First-principles data

monoclinic Ca2NiWO6 (space group #12); hybrid DFT (HSE06); computed least direct gap 4.27 eV; computed band gap with spin-orbit coupling 4.17 eV
cubic Ra2AcOsO6 (space group #225); DFT (r2SCAN); nearest neighbours (Os–O) 1.97 Å; nearest neighbours (Ac–O) 2.43 Å; nearest neighbours (Ra–O) 3.12 Å
tetragonal K2MnBr4Cl2 (space group #139); r2SCAN+U+rVV10; distance to the next valence band of its spin 0.21 eV
monoclinic Tl2PbI4 (space group #12); r2SCAN+rVV10; electron density of states mass 0.27 m_e; effective density of conduction states at 300 K 3.4e+18 per cm³; distance to the next conduction band 0.91 eV; hole mass 0.46 m_e; hole density of states mass 0.47 m_e; effective density of valence states at 300 K 8e+18 per cm³
La3Pt2ZnIn3 (space group P-62m); DFT (r2SCAN); wavelength (dip in reflectance) 430 nm; reflectance (dip in reflectance) 46 %
monoclinic CuCoSe4 (space group #14); DFT (r2SCAN); elastic constant (C11) 118 GPa; elastic constant (C12) 56.1 GPa; elastic constant (C13) 56.7 GPa; elastic constant (C22) 146 GPa; elastic constant (C23) 54.9 GPa; elastic constant (C33) 147 GPa
Ba5Al2S8 (space group Cmce); r2SCAN+rVV10 shifted to the HSE06 gap; onset of direct absorption at 1 per μm 4.02 eV; computed onset above band gap 0.37 eV; onset of direct absorption at 10 per μm 4.70 eV; direct absorption at 589 nm 0.00 per μm; efficiency of an ideal solar cell 0.5 μm thick by direct absorption 0.1 %
monoclinic Sr2CeThAs4 (space group #10); r2SCAN+rVV10; bulk modulus 64 GPa
tetragonal Y2Ni4RhSi3 (space group #115); DFT (r2SCAN); interband ε2 (3 eV) 9.1; interband ε2 (5 eV) 7.5
NaLiSnF6 (space group P-31c); DFT (r2SCAN); electron effective mass 0.76 m_e
GaAl(BO3)2 (space group R-3); DFT (r2SCAN); bulk over shear modulus 1.65; longitudinal sound speed 9.61 km/s; transverse sound speed 5.56 km/s; mean sound speed 6.17 km/s; Debye temperature 910 K; minimum lattice thermal conductivity 2.8 W/(m K)
Sr2MgIr2 (space group Immm); DFT (r2SCAN); formation energy -0.30 eV/atom
monoclinic Y2Pd3Au2 (space group #12); DFT (r2SCAN); bulk modulus 116 GPa
triclinic C20H34N6NiO4 (space group #2); r2SCAN+rVV10; gap slope with pressure -140 meV/GPa; computed gap slope with log volume 2.01 eV; computed least direct gap slope with log volume 1.94 eV; hydrostatic bulk modulus 14.4 GPa
rhombohedral Ti6CBi (space group #166); DFT (r2SCAN); field gradient Vzz (Bi) 22.0 ×10²¹ V/m²; field gradient's asymmetry (Bi) 0.00; quadrupole coupling size (Bi) 224 MHz; highest NQR line (Bi) 37.4 MHz
tetragonal LiMgScF6 (space group #102); DFT (r2SCAN); mean Bader charge (Li) 0.93 e; mean Bader charge (Mg) 1.80 e; mean Bader charge (Sc) 2.26 e; mean Bader charge (F) -0.83 e
tetragonal AcAg2Ge2 (space group #139); DFT (r2SCAN); formation energy -0.49 eV/atom
orthorhombic Hf3NbC4 (space group #65); DFT (r2SCAN); unscreened plasma energy of free electrons 5.27 eV; least unscreened plasma energy over polarisations 5.19 eV; lowest plasmon 17.23 eV; sunlight absorbed by an opaque piece 53 %; daylight through a 10 nm film 34 %; width of hyperbolic range 0.00 eV
tetragonal BaRu2Si2 (space group #139); DFT (r2SCAN); unscreened plasma energy of free electrons 3.05 eV; least unscreened plasma energy over polarisations 2.57 eV; lowest plasmon 12.66 eV; sunlight absorbed by an opaque piece 57 %; daylight through a 10 nm film 37 %; width of hyperbolic range 0.00 eV
trigonal KMnPuCl6 (space group #163); hybrid DFT (HSE06); computed band gap 3.61 eV
cubic ScNbZn4 (space group #216); DFT (r2SCAN); magnetic moment 0.45 μB/atom
monoclinic RbNaCoO3 (space group #15); r2SCAN+U shifted to the HSE06 gap; refractive index at 589 nm (at 17° from a) 2.26; refractive index at 589 nm (along b) 2.37; refractive index at 589 nm (at 12° from c) 2.71
orthorhombic CsCdNpS3 (space group #63); r2SCAN+rVV10; sizes of spin moments (with spin-orbit coupling, Np) 3.54 μB
monoclinic Zn(HSeO3)2 (space group #14); hybrid DFT (HSE06); computed least direct gap 5.92 eV; computed band gap with spin-orbit coupling 5.89 eV